Task: estimate the r2SCAN-L result for a neutral Ta vacancy in Ta2CN (space group Cmc21) (32-atom cell).
Answer: density of states within about 0.4 eV of the Fermi level 0.450 states/eV per atom

Q: What does r²SCAN give for a neutral V(Cd) center (site 1 of 3) in CdSe (space group R3m, no. 160) (supercell size: 42 atoms, chemical potential limit: Cd-rich)?
A: The defect formation energy is 3.87 eV.

Task: estimate the HSE06 result for a Fe(Ga) center in SC16 GaAs (1/16 substitution).
Answer: calculated gap between filled and empty levels 0.149 eV, net spin moment of the cell 5 μB and largest spin moment on one atom 3.676 μB

Task: estimate the rev-vdW-DF2 result for a Bi(Nb) center in 1T-NbTe₂ (x_Bi = 11.1%) (remark: doubtful: the cells may differ in a second way, such as a distortion that only some of them made, so their differences needn't come from the stated change).
Answer: density of states within about 0.4 eV of the Fermi level 0.528 states/eV per atom

Q: What does LDA give for HfNbSe₃Te (space group Pm, no. 6)?
A: The density of states within about 0.4 eV of the Fermi level is 0.507 states/eV per atom.

Task: estimate the PBEsol result for a Sb(Se) center in Cu₂CdSiSe₄ (space group I-42m, no. 121) (1/16 substitution).
Answer: substitution energy 1.56 eV

Task: estimate the optB88-vdW result for the (10-10) surface of TaWN (space group P31m) (18.0 Å film).
Answer: work function 4.45 eV

Q: What does PBEsol give for a neutral Zn(Ag) center (site 1 of 7) in AuAg₁₄Zn (space group Amm2, no. 38) (periodic cell with 32 atoms)?
A: The density of states within about 0.4 eV of the Fermi level is 0.260 states/eV per atom.

Task: estimate the PET-MAD-S 1.6 (machine-learned potential) result for a Sb(In) center in Bi2Te3-type In₂Te₃ (1/14 substitution) (remark: doubtful: it includes the strain energy of another functional's geometry).
Answer: substitution energy 0.16 eV

Task: estimate the r2SCAN+SOC result for Ag₇Au₂Cu (space group Pm, no. 6).
Answer: calculated band gap 0.00 eV

Q: What does PBEsol give for CsPbTlBr₆ (space group P312, no. 149)?
A: The mean electron mass is 1.21 electron masses.

Task: estimate the vdW-DF2 result for mitrofanovite Pt₃Te₄ (space group R-3m, no. 166).
Answer: density of states within about 0.4 eV of the Fermi level 0.434 states/eV per atom

Q: What does HSE06 give for Ag substituting for Rh in ScHfIrRh (space group F-43m) (1 in 8)?
A: The substitution energy is 1.98 eV.

Task: estimate the r²SCAN result for a neutral Pt(Zn) center (5-fold site) in Sr₂Pt₄Zn₃Ga (space group P-4m2, no. 115) (periodic cell with 30 atoms).
Answer: mean outward shift of the defect site's first shell of neighbours 0.029 Å and largest shift of a host atom 0.336 Å

Q: What does r²SCAN give for the (110) surface of Ca5Pd4Ag (space group P4/mmm) (7.4 Å film)?
A: The work function is 3.19 eV.

Task: estimate the r²SCAN result for a (001) slab of wilkmanite (Ni₃Se₄) (5.3 Å thick).
Answer: mean distance to the nearest neighbour 2.224 Å, distance between the film's outermost nuclei 4.463 Å and shortest distance between two atoms 2.190 Å